First-principles data

Compound & Symmetry & Functional & Result \\
\hline
Mg-Pd-Al compound Mg3Pd3Al & R-3m, #166 & r²SCAN & Pd 4d projected DOS at the Fermi level (states/eV per Pd atom) 0.20; Al 3p projected DOS at the Fermi level (states/eV per Al atom) 0.60 \\
ytterbium palladium arsenide YbPd2As2 & I4/mmm, #139 & r²SCAN & Yb 5d projected DOS at the Fermi level (states/eV per Yb atom) 0.27; Yb 4f projected DOS at the Fermi level (states/eV per Yb atom) 0.82; Pd 4d projected DOS at the Fermi level (states/eV per Pd atom) 0.27; As 4s projected DOS at the Fermi level (states/eV per As atom) 0.043; As 4p projected DOS at the Fermi level (states/eV per As atom) 0.29 \\